Computed values

| crystal | system | theory | remark | result |
|---|---|---|---|---|
| InN in the P63mc structure containing 8.9×10²⁰ selenium impurities per cubic centimeter on 2.78% of the nitrogen lattice positions | neutral dopants on a regular lattice, r2SCAN cell of the dopant-free crystal, SOC off | TASK on r2SCAN geometries | the same calculation in HSE06 missed its lab check | Fermi level above the valence band edge 2.108 eV; rise of the absorption edge 1.686 eV; optical effective mass of the electrons 0.391 m_e; unscreened plasma energy 1.77 eV |
| Mo-substituted ZnO (P63mc, Zn-site dopant fraction 6.25%, dopant concentration 2.6×10²¹ cm⁻³) | neutral-dopant supercell, cell held at the pristine r2SCAN lattice, mirror-only site symmetry, spin-orbit coupling omitted | HSE06 on r2SCAN geometries | this method missed its lab check; another form is close in energy, and other methods may prefer it; the Fermi level is uncertain | Fermi level above the valence band edge 3.989 eV; rise of the absorption edge 1.689 eV |
| Al:CdS in the wurtzite (P6₃mc) phase at [Al] = 1.2×10²¹ cm⁻³ (6.25% of the Cd sites) | periodic dopant array, charge state q = 0, cell fixed to the undoped r2SCAN+rVV10 lattice, no SOC | LAK on r2SCAN geometries | the same calculation in HSE06 missed its lab check; the Fermi level is uncertain | Fermi level above the valence band edge 3.172 eV; rise of the absorption edge 1.406 eV |